DFT results

Crystal, Symmetry, Theory, Modulus of rigidity [GPa], Young's modulus (Y) [GPa]
Pd2Te3, R-3, r2SCAN, 21, 56
trigonal Ac3O4, P-3m1, PBEsol, 27, 73
tetragonal Sr3SiO5, P4/ncc, PBEsol, 49, 115
BeSiAs2, Pca21, r2SCAN+rVV10, 64, 153
monoclinic AgCoP2S6, C2, r2SCAN+rVV10, 21, 52
tetragonal BaTiP2, P4/nmm, r2SCAN, 20, 53
triclinic Bi5Ir3Mo12O48, P1, r2SCAN, 11, 27
Li2MoO4, Fd-3m, r2SCAN, 40, 101